Calculated properties

Na4UO5 [I4/m], V substituting for U, 1 in 4 | LDA+U | net μ_spin per cell 0.999 Bohr magnetons | largest local spin magnetic moment μ_spin 0.224 Bohr magnetons